Calculated properties

[r²SCAN] Al₂As₄BeSi (I4̄): net moment = 0.00 μB per atom
[r²SCAN] ZnBe4O5 (P21): net moment = 0.00 μB per atom
[r²SCAN] B₄Bi₂NaTa₁₁ (Pmm2): net moment = 0.00 μB per atom
[r²SCAN] Pt8PTe7 (R3m): net moment = 0.00 μB per atom